First-principles data

When the (041) facet of Ta<sub>4</sub>Ga<sub>2</sub>N (Pbam) is calculated with r²SCAN+rVV10, the specific surface energy is 2.7 J m⁻². When the (2-1-12) facet of Pb<sub>2</sub>CdBr<sub>6</sub> (P-3) is calculated with r²SCAN+rVV10, the specific surface energy is 0.3 J m⁻². When the (011) surface of Mg3Ni2Al9 (Immm) (no spin) is calculated with r²SCAN+rVV10, the specific surface energy is 1.1 J m⁻². When the (0001) facet of (CS<sub>2</sub>)(S<sub>12</sub>) (R-3m) is calculated with r²SCAN+rVV10, the specific surface energy is 0.1 J m⁻².